Computed values

Bi2MnTe4 in R-3m by r2SCAN+rVV10 → mean linear thermal expansion (100 K) 13.0 ppm/K, mean linear thermal expansion (200 K) 14.5 ppm/K, mean linear thermal expansion (300 K) 14.8 ppm/K, mean linear thermal expansion (400 K) 14.9 ppm/K, mean linear thermal expansion (500 K) 15.0 ppm/K, mean linear thermal expansion (700 K) 15.0 ppm/K
Sr4IrO6 in R-3c by r2SCAN → mean linear thermal expansion (1000 K) 13.8 ppm/K
C49 hafnium digermanide by r2SCAN → mean linear thermal expansion (100 K) 7.2 ppm/K, mean linear thermal expansion (200 K) 9.7 ppm/K, mean linear thermal expansion (300 K) 10.3 ppm/K, mean linear thermal expansion (400 K) 10.6 ppm/K, mean linear thermal expansion (500 K) 10.7 ppm/K, mean linear thermal expansion (700 K) 10.8 ppm/K
Zr₄N in Cmce by r2SCAN → mean linear thermal expansion (100 K) 2.9 ppm/K, mean linear thermal expansion (200 K) 4.4 ppm/K, mean linear thermal expansion (300 K) 5.0 ppm/K, mean linear thermal expansion (400 K) 5.3 ppm/K, mean linear thermal expansion (500 K) 5.4 ppm/K, mean linear thermal expansion (700 K) 5.5 ppm/K
gallium-I by r2SCAN → mean linear thermal expansion (100 K) 13.8 ppm/K, mean linear thermal expansion (200 K) 17.5 ppm/K, mean linear thermal expansion (300 K) 18.4 ppm/K, mean linear thermal expansion (400 K) 18.8 ppm/K, mean linear thermal expansion (500 K) 19.0 ppm/K; vs measured: linear thermal expansion coefficient 18.4 10⁻⁶/K (orthorhombic, 294 K)
AgCu₂SbS₄ in I4̄2m by r2SCAN → mean linear thermal expansion (1000 K) 12.0 ppm/K, mean linear thermal expansion (1300 K) 12.1 ppm/K
zincblende gallium arsenide by r2SCAN → mean linear thermal expansion (100 K) 2.9 ppm/K, mean linear thermal expansion (200 K) 5.6 ppm/K, mean linear thermal expansion (300 K) 6.4 ppm/K, mean linear thermal expansion (400 K) 6.7 ppm/K, mean linear thermal expansion (500 K) 6.9 ppm/K, mean linear thermal expansion (700 K) 7.0 ppm/K; vs measured: linear thermal expansion coefficient 6 10⁻⁶/K (zincblende)
Ag₂AlBS₄ in I4̄ by r2SCAN → mean linear thermal expansion (100 K) 3.6 ppm/K, mean linear thermal expansion (200 K) 6.4 ppm/K, mean linear thermal expansion (300 K) 7.8 ppm/K, mean linear thermal expansion (400 K) 8.4 ppm/K, mean linear thermal expansion (500 K) 8.8 ppm/K, mean linear thermal expansion (700 K) 9.1 ppm/K